harmonic transition-state theory on RPBE//rev-vdW-DF2 run on HCOOH* → HCOO* + H* step on the (0001) facet of Ru precovered with 1.3 hfac per nm², 1.59 nm² cell, hfac: hexafluoroacetylacetonate (remark: any barrier to entering the layer is left out) finished: log10 of the reaction probability per collision from the gas (300 °C, if the layer doesn't block it) = -4.8
harmonic transition-state theory on RPBE//rev-vdW-DF2 run on elementary step HCOOH* → COOH* + H* on N(CH3)2-covered Mo(110) with 4.5 preadsorbed N(CH3)2 per nm², A = 1.12 nm² (remark: the layer rearranges into a higher form than its reference, and a lower one may exist; any barrier to entering the layer is left out) finished: log10 of the reaction probability per collision from the gas (300 °C, if the layer doesn't block it) = -9.8
harmonic transition-state theory on r2SCAN+rVV10//rev-vdW-DF2 run on the reaction (CH3)2NNH2* → N(CH3)2* + NH2* on Ir(111) precovered with 2.5 Me-amd per nm², 1.61 nm² cell, Me-amd: N,N'-dimethylacetamidinate (remark: the same calculation in rev-vdW-DF2 missed its lab check on clean surfaces' barriers; any barrier to entering the layer is left out; may be too fast, as any rise to the separated fragments isn't counted) finished: log10 of the reaction probability per collision from the gas (300 °C, if the layer doesn't block it) = 0.0
harmonic transition-state theory on RPBE//rev-vdW-DF2 run on reaction Rh(acac)3* → Rh(CH3C(O)CHC(CH2)O)(acac)2* + H* on Rh(211) predosed with 1.1 acac per nm², 1.78 nm² cell, acac: acetylacetonate (remark: the barrier may be too high, as the path starts above the reactants' lowest state; any barrier to entering the layer is left out; may be too fast, as any rise to the separated fragments isn't counted) finished: log10 of the reaction probability per collision from the gas (300 °C, if the layer doesn't block it) = -32.6
harmonic transition-state theory on RPBE//rev-vdW-DF2 run on SiH3N(CH3)2* → SiH2N(CH3)2* + H* on Ni/Si-terminated NiSi(111) with 1.9 (EtCp) per nm² already adsorbed, A = 1.54 nm² (remark: the saddle has no imaginary mode on a rigid slab; any barrier to entering the layer is left out; the saddle is mainly another motion than the bond's breaking; may be too fast, as any rise to the separated fragments isn't counted) finished: log10 of the reaction probability per collision from the gas (300 °C, if the layer doesn't block it) = -13.3